{"compound": "amorphous 77.1ZrO2·11.7Nb2O5·5.6GeO2·5.6TeO2", "method": "r²SCAN with HSE06's shift", "remark": "a learned potential made the glass", "computed Tauc gap [eV]": 4.41, "refractive index at 633 nm": 2.199}
{"compound": "amorphous 42.5HfO2·32.4ZrO2·11.7La2O3·13.4MgO", "method": "r²SCAN with HSE06's shift", "remark": "a learned potential made the glass", "computed Tauc gap [eV]": 5.34, "refractive index at 633 nm": 2.076}
{"compound": "amorphous Ge22Se39Te39", "method": "r²SCAN with HSE06's shift", "remark": "a learned potential made the glass; this method failed a lab check: Tauc gap, between like materials", "computed Tauc gap [eV]": 0.992}
{"compound": "amorphous Ta79Ga21 oxide", "method": "r²SCAN with HSE06's shift", "remark": "a learned potential made the glass", "computed Tauc gap [eV]": 4.69, "refractive index at 633 nm": 2.055}
{"compound": "amorphous Ge15Si22Te24Se39", "method": "r²SCAN with HSE06's shift", "remark": "a learned potential made the glass; this method failed a lab check: Tauc gap, between like materials", "computed Tauc gap [eV]": 1.39}
{"compound": "amorphous Si18Ge17Te65", "method": "r²SCAN with HSE06's shift", "remark": "a learned potential made the glass; this method failed a lab check: Tauc gap, between like materials", "computed Tauc gap [eV]": 0.696}
{"compound": "amorphous As30Ge24S26Se20", "method": "r²SCAN with HSE06's shift", "remark": "a learned potential made the glass; this method failed a lab check: Tauc gap, between like materials", "computed Tauc gap [eV]": 1.39}
{"compound": "amorphous 55.6SiO2·37.4SrO·7Y2O3", "method": "r²SCAN with HSE06's shift", "remark": "a learned potential made the glass", "computed Tauc gap [eV]": 6.23, "refractive index at 633 nm": 1.657}